Simulation summary

According to HSE06@PBE, SnSi2O6 (C2) (P = 3 GPa) has a calculated smallest direct gap of 5.588 eV. At the revPBE level, TiCsICl2 (P4/mmm) (-2.25% strain along the [100] axis, no transverse cell relaxation) shows a density of states within about 0.2 eV of the Fermi level of 0.785 states/eV per atom, a spin polarisation near the Fermi level of 100 %, a largest spin moment on one atom of 1.812 μB, an energy relative to the unstrained cell of 1.783 meV/atom and a uniaxial stress, positive in tension of -0.964 GPa.